DFT results

α-quartz SiO2(10-10) with 7.6 vicinal silanols per nm², band of the O-H stretch of hydrogen-bonded OH bonded to Hf and Si (the higher in wavenumber of 2 such; one mode per cell) at the reacting site after the step O-H* + HfCl4 → O-HfCl3* + HCl, 1.3 nm² cell / r2SCAN+rVV10 (remark: not checked against measurements; the product may have lower forms) / infrared intensity per cell for polarization perpendicular to the surface 100 km/mol
amorphous In-Zn oxide (In:Zn = 2:1), O atom (neighbours Zn at 2.09 Å (which has 5 O), In at 2.13 Å (5 O), In at 2.18 Å (6 O), In at 2.19 Å (6 O)), defect-free, quenched sample 3, rearranged to a lower form, 1 eV broadening, energy scale calibrated to ZnO's measured peak / r2SCAN with a full core hole (remark: such values missed their lab check; a learned potential made the glass) / oxygen K-edge XAS onset (0.25 Mb cross-section threshold) 531.63 eV / O K-edge XAS intensity-weighted average energy (IWAE, 528–548 eV) 538.33 eV / O K-edge XANES peak energy (peak 1 of 3) 533.6 eV / O K-edge NEXAFS peak energy (2nd peak out of 3) 535.8 eV / O K-edge absorption peak energy (3rd of 3 peaks) 537.9 eV
(Al, Mo)-codoped t-HfO2 (P42/nmc) with dopants on 12.5% and 6.25% of cation sites, respectively, 0 GPa, Hf26Al4Mo2O64 quasirandom supercell, single configuration / HSE06 (remark: the same calculation in r2SCAN+rVV10 missed its lab check; the tetragonal cell is distorted, and is tetragonal only on average) / εr^S (static, mean) 27.4 / lowest principal static dielectric constant at constant strain 17.7 / intermediate principal value of the clamped static dielectric tensor 28.9 / highest principal static relative permittivity at constant strain 35.5
Sc/F co-substituted polar orthorhombic Hf0.5Zr0.5O2, Sc at 3.12% of the cation sublattice and F at 1.56% of the anion sublattice, stress-free, one SQS (Zr16Hf15ScO63F), homogeneous switching, polar layers become spacers and spacers become polar / r2SCAN+rVV10 (remark: another path to the same state is lower) / transition-state cell volume normalized per cation site 35.74 Å3 / calculated band gap Eg (at the transition state) 5.1 eV